First-principles data

Within r2SCAN+rVV10, the Zr4Te3 (10-3) surface [C2/m] is found to have a work function of 3.7 eV.
The (111) surface of ReAl12 [Im-3] was studied in r2SCAN, where its work function equals 4.3 eV.
Within PBE, the Y2In (11-20) surface [P63/mmc] is found to have a work function of 3.4 eV.
the LaAl2Si2 (11-20) surface [P-3m1] was studied in r2SCAN, where its work function equals 3.7 eV.
Within r2SCAN+rVV10, the Yb3PtN (110) surface [Pm-3m] is found to have a work function of 2.9 eV.
Within r2SCAN, the TlHf3S6 (0001) surface [P-62m] (alternative termination) is found to have a work function of 2.6 eV.
Within r2SCAN, the MoP2 (20-1) surface [C2/m] is found to have a work function of 5.4 eV.
the SrNb2CN2 (0001) surface [P-3m1] was studied in PBE, where its work function equals 2.9 eV.
Within r2SCAN, the (001) surface of LaNiGe2 [Cmcm] (no spin) is found to have a work function of 3.8 eV.
Within r2SCAN, the DyBeSi (10-12) surface [P63/mmc] is found to have a work function of 3.8 eV.
Within r2SCAN+rVV10, the Heusler Ru2TiSn (331) surface [Fm-3m] is found to have a work function of 4.1 eV.
Within PBE, the (111) surface of RhBe3 [Pm-3m] is found to have a work function of 5.0 eV.